Simulation summary

| Compound | Space group | Method | Result |
|---|---|---|---|
| monoclinic AgCd2GaSe4 | Cm | r²SCAN+rVV10 | Ga 4p orbital occupancy per atom 1.7; Se 4p orbital occupancy per atom 4.9; Se 4p-band center vs. VBM (occupied states) -2.89 eV |
| cubic Cs2CaGeCl6 | Fm-3m | r²SCAN+rVV10 | cell volume per atom 30.1 Å³ per atom |
| monoclinic KCa2MnCl8 | P2/m | r²SCAN+U+rVV10 | Mn–Cl nearest-neighbor distance 2.31 Å; Ca–Cl nearest-neighbor distance 2.71 Å; K–Cl nearest-neighbor distance 2.93 Å |
| half-Heusler HoPdSb | - | r²SCAN shifted to the HSE06 gap | α_dir(589 nm) 30 per μm; maximum theoretical PV efficiency for a 0.5-micrometer-thick absorber (direct absorption only) 5.5 % |
| full-Heusler Ni2MnAl | - | r²SCAN | g(E_F) 0.77 per eV per atom |
| cubic Pr3Rh4Sn13 | Pm-3n | r²SCAN | mean Pr Bader volume 21.4 Å³; mean Rh Bader volume 20.8 Å³; mean Sn Bader volume 24.6 Å³ |
| orthorhombic bismuth zinc titanate | Amm2 | r²SCAN shifted to the HSE06 gap+SOC | refractive index along the a axis at 589 nm 2.43; real part of the refractive index for E ∥ b at 589 nm 2.38; refractive index along the c axis at 589 nm 2.19 |
| tetragonal MgRh2Ga4 | P4_2/mnm | r²SCAN | Ga-site V_zz -12.6 ×10²¹ V/m²; η_Q(Ga) 0.39; Ga quadrupolar coupling magnitude 51.9 MHz; highest NQR transition frequency for Ga 26.6 MHz |
| monoclinic La4Ni2Ga5 | P2/m | r²SCAN | La 5d orbital occupancy per atom 2.2; lanthanum 5d band centre (filled states only, Fermi level at zero) -1.90 eV; La 4f orbital occupancy per atom 0.2; lanthanum 4f band centre (filled states only, Fermi level at zero) -1.28 eV; Ni 3d orbital occupancy per atom 8.9; nickel 3d band centre (filled states only, Fermi level at zero) -1.91 eV |
| monoclinic CrP4O12 | C2/c | HSE | calculated bandgap energy 0.74 eV |
| C13H16N2O2S | P-1 | r²SCAN+SOC | magnitude of the valence-band spin splitting 0.00 meV; VB spin-splitting coefficient α 0.00 eV Å; spin-orbit-induced spin splitting in the conduction band 0.00 meV; conduction-band spin-splitting coefficient α 0.00 eV Å |
| tetragonal La2PdZn3Ga4 | P-4m2 | r²SCAN | Zn–Ga nearest-neighbor distance 2.50 Å; Pd–Ga nearest-neighbor distance 2.54 Å; La–Zn nearest-neighbor distance 3.29 Å |
| monoclinic Cs2PuAs2O6 | C2/m | r²SCAN+rVV10 shifted to the HSE06 gap | calculated blueshift of the absorption onset from the bandgap 0.08 eV; direct absorption edge (α = 10 μm⁻¹) 3.13 eV; α_dir(589 nm) 0.00 per μm; maximum theoretical PV efficiency for a 0.5-micrometer-thick absorber (direct absorption only) 8.2 % |
| Ba8CoNb6O24 | P-3m1 | r²SCAN+U | cobalt site moment 2.65 Bohr magnetons |
| hexagonal ScMgPd | P-62m | r²SCAN | ε_2^inter(0.5 eV) 112; ε_2^inter(0.75 eV) 61; ε_2^inter(1 eV) 31; ε_2^inter(1.25 eV) 22; ε_2^inter(1.5 eV) 23; ε_2^inter(2 eV) 12 |
| LaMgCuAu | F-43m | r²SCAN | crystallographic density D_x 8.07 g/cm³ |
| MgHf2Rh2 | P4/mbm | r²SCAN | cell volume per atom 18.4 Å³ per atom |
| triclinic Rb2CdNp3O12 | P-1 | r²SCAN+U | ΔH_f -2.45 eV per atom |
| triclinic CuSeO4·H2O | P-1 | r²SCAN+U | mean Cu Bader volume 9.5 Å³; mean H Bader volume 1.7 Å³; mean Se Bader volume 8.1 Å³; mean O Bader volume 15.0 Å³ |
| tetragonal Co2ZnGa2 | P4/mbm | r²SCAN | reflectivity for light of wavelength 450 nm 44 %; reflectivity for light of wavelength 550 nm 52 %; reflectivity for light of wavelength 633 nm 52 %; reflectivity for light of wavelength 650 nm 51 % |
| rhombohedral Cs3Bi3NpSe8 | R-3m | r²SCAN+rVV10 | cell volume per atom 35.2 Å³ per atom |
| orthorhombic Sr11Au4In9 | Cmmm | r²SCAN | d_NN(In–In) 3.08 Å; Sr–Au nearest-neighbor distance 3.08 Å; Au–In nearest-neighbor distance 3.14 Å; Sr–In nearest-neighbor distance 3.47 Å |
| monoclinic CsPu3F10 | C2/m | r²SCAN+U | Cs 5p orbital occupancy per atom 5.9; Cs 5p-band center vs. VBM (occupied states) -8.04 eV; Pu 6d orbital occupancy per atom 0.9; Pu 6d-band center vs. VBM (occupied states) -6.19 eV; Pu 5f orbital occupancy per atom 5.1; Pu 5f-band center vs. VBM (occupied states) -0.79 eV |
| Sr2Ni4Ga3 | Cmce | r²SCAN | real part of the relative permittivity at 633 nm -5.6; imaginary part of the dielectric constant at a wavelength of 633 nm 16 |